Calculated properties

Q: What does r2SCAN with HSE06 band edges give for C substituting for O in orthorhombic BaAgP$_3$O$_9$ in P2$_1$2$_1$2$_1$, #19 (Wyckoff position 4a (0.08, 0.4, 0.77)) (remark: further charges may be stable)?
A: The (-/0) charge transition level above the VBM is 1.66 eV, the (-/0) charge transition level below the CBM is 3.47 eV, the (2-/-) charge transition level above the VBM is 3.45 eV and the (2-/-) charge transition level below the CBM is 1.68 eV.